r2SCAN run on tetragonal BaAg6Se4 in #139 finished: R at λ = 450 nm = 29 %, R at λ = 550 nm = 31 %, R at λ = 633 nm = 32 %, R at λ = 650 nm = 32 %
r2SCAN run on hexagonal Mg2RuGe in #194 finished: R at λ = 450 nm = 41 %, R at λ = 550 nm = 48 %, R at λ = 633 nm = 51 %, R at λ = 650 nm = 52 %
r2SCAN run on tetragonal LaAu2GaAl4 in #129 finished: R at λ = 450 nm = 50 %, R at λ = 550 nm = 48 %, R at λ = 633 nm = 47 %, R at λ = 650 nm = 46 %
r2SCAN run on cubic SrFeGa3 in #221 finished: R at λ = 450 nm = 58 %, R at λ = 550 nm = 51 %, R at λ = 633 nm = 57 %, R at λ = 650 nm = 57 %
r2SCAN+rVV10 run on BaRhAuSb2 in P4/nmm finished: R at λ = 450 nm = 41 %, R at λ = 550 nm = 40 %, R at λ = 633 nm = 48 %, R at λ = 650 nm = 48 %
r2SCAN+rVV10 run on monoclinic Rb4AuBr7 in #12 finished: R at λ = 450 nm = 7 %, R at λ = 550 nm = 22 %, R at λ = 633 nm = 31 %, R at λ = 650 nm = 32 %
r2SCAN run on ScZrFeIr in F-43m finished: R at λ = 450 nm = 48 %, R at λ = 550 nm = 50 %, R at λ = 633 nm = 51 %, R at λ = 650 nm = 51 %
r2SCAN+rVV10 run on PdAu2Bi2Sb2 in C2/m finished: R at λ = 450 nm = 63 %, R at λ = 550 nm = 65 %, R at λ = 633 nm = 64 %, R at λ = 650 nm = 65 %
r2SCAN run on TbB2 in P6/mmm finished: R at λ = 450 nm = 26 %, R at λ = 550 nm = 33 %, R at λ = 633 nm = 36 %, R at λ = 650 nm = 36 %
r2SCAN run on Sc8C3NS3 in R-3m finished: R at λ = 450 nm = 33 %, R at λ = 550 nm = 34 %, R at λ = 633 nm = 31 %, R at λ = 650 nm = 31 %
r2SCAN run on Ni2IrZn4 in I4/mmm finished: R at λ = 450 nm = 51 %, R at λ = 550 nm = 61 %, R at λ = 633 nm = 60 %, R at λ = 650 nm = 59 %
r2SCAN run on monoclinic Y2Ag2Zn3 in #12 finished: R at λ = 450 nm = 48 %, R at λ = 550 nm = 61 %, R at λ = 633 nm = 67 %, R at λ = 650 nm = 68 %
r2SCAN run on rhombohedral Li2Si in #166 finished: R at λ = 450 nm = 18 %, R at λ = 550 nm = 42 %, R at λ = 633 nm = 53 %, R at λ = 650 nm = 54 %
r2SCAN run on cubic SrPtP in #198 finished: R at λ = 450 nm = 44 %, R at λ = 550 nm = 40 %, R at λ = 633 nm = 34 %, R at λ = 650 nm = 37 %
r2SCAN run on SrZn2AlGe in I4mm finished: R at λ = 450 nm = 52 %, R at λ = 550 nm = 52 %, R at λ = 633 nm = 47 %, R at λ = 650 nm = 48 %
r2SCAN+rVV10 run on monoclinic Sb3Se4 in #12 finished: R at λ = 450 nm = 57 %, R at λ = 550 nm = 52 %, R at λ = 633 nm = 53 %, R at λ = 650 nm = 52 %
r2SCAN+rVV10 run on KZnBi in P63/mmc finished: R at λ = 450 nm = 43 %, R at λ = 550 nm = 41 %, R at λ = 633 nm = 35 %, R at λ = 650 nm = 34 %
r2SCAN run on orthorhombic SrAgZn2Sn in #44 finished: R at λ = 450 nm = 53 %, R at λ = 550 nm = 54 %, R at λ = 633 nm = 56 %, R at λ = 650 nm = 56 %
r2SCAN run on tetragonal HfTiAg4 in #123 finished: R at λ = 450 nm = 45 %, R at λ = 550 nm = 54 %, R at λ = 633 nm = 52 %, R at λ = 650 nm = 52 %
r2SCAN run on Cu6AgGa in P-6m2 finished: R at λ = 450 nm = 59 %, R at λ = 550 nm = 72 %, R at λ = 633 nm = 82 %, R at λ = 650 nm = 83 %
r2SCAN run on orthorhombic ScRhAgAu in #47 finished: R at λ = 450 nm = 61 %, R at λ = 550 nm = 63 %, R at λ = 633 nm = 62 %, R at λ = 650 nm = 62 %
r2SCAN+rVV10 run on tetragonal BaCuSe2 in #129 finished: R at λ = 450 nm = 17 %, R at λ = 550 nm = 12 %, R at λ = 633 nm = 19 %, R at λ = 650 nm = 20 %
r2SCAN run on orthorhombic Ca2RhZn2 in #71 finished: R at λ = 450 nm = 57 %, R at λ = 550 nm = 58 %, R at λ = 633 nm = 58 %, R at λ = 650 nm = 57 %
r2SCAN run on trigonal Nb6C2N in #164 finished: R at λ = 450 nm = 51 %, R at λ = 550 nm = 54 %, R at λ = 633 nm = 55 %, R at λ = 650 nm = 55 %
r2SCAN run on orthorhombic Sc3Mg4Au4 in #71 finished: R at λ = 450 nm = 52 %, R at λ = 550 nm = 63 %, R at λ = 633 nm = 64 %, R at λ = 650 nm = 65 %
r2SCAN run on tetragonal VRuRhGa in #99 finished: R at λ = 450 nm = 56 %, R at λ = 550 nm = 55 %, R at λ = 633 nm = 54 %, R at λ = 650 nm = 54 %
r2SCAN run on tetragonal LaMg2Ge in #123 finished: R at λ = 450 nm = 54 %, R at λ = 550 nm = 61 %, R at λ = 633 nm = 64 %, R at λ = 650 nm = 64 %
r2SCAN run on Ni2Rh in Immm finished: R at λ = 450 nm = 70 %, R at λ = 550 nm = 69 %, R at λ = 633 nm = 71 %, R at λ = 650 nm = 71 %
r2SCAN run on orthorhombic Hf2ZrCu4Si4 in #71 finished: R at λ = 450 nm = 53 %, R at λ = 550 nm = 50 %, R at λ = 633 nm = 48 %, R at λ = 650 nm = 47 %
r2SCAN run on cubic La4Os6O19 in #197 finished: R at λ = 450 nm = 25 %, R at λ = 550 nm = 18 %, R at λ = 633 nm = 16 %, R at λ = 650 nm = 16 %
r2SCAN run on ScMgAu2Si2 in P-6m2 finished: R at λ = 450 nm = 48 %, R at λ = 550 nm = 49 %, R at λ = 633 nm = 46 %, R at λ = 650 nm = 45 %
r2SCAN run on orthorhombic CuAu5 in #38 finished: R at λ = 450 nm = 52 %, R at λ = 550 nm = 60 %, R at λ = 633 nm = 67 %, R at λ = 650 nm = 71 %